First-principles data

DFT (PBEsol) predicts that AgRbO in I4/mmm, No. 139 has a magnetic moment of 0.00 μ_B/atom.